First-principles data

[PET-OMat-S (machine-learned potential)] Sr3CeHg4 (space group No. 229): bulk modulus K = 33 GPa
[MACE-MPA-0 (machine-learned potential)] Ba3HfTi2O9 (space group No. 164): bulk modulus K = 164 GPa